Within PET-MAD-S 1.6 (machine-learned potential), Pb2HgSnTeSe3 (Pm) (remark: doubtful: the cell and its end members may not have kept one structure) is found to have an energy of mixing from Pb2HgSnTe4 and Pb2HgSnSe4 in the P2/m structure of 1.426 meV/atom.